Simulation summary

cubic Y$_3$Al$_3$V$_2$O$_{12}$ (space group Ia$\bar{3}$d) / r2SCAN+U / average volume per atom: 11.3 Å³/atom
triclinic Bi$_2$Ni$_2$O$_5$ (space group P$\bar{1}$) / r2SCAN+U+rVV10 / average volume per atom: 13.6 Å³/atom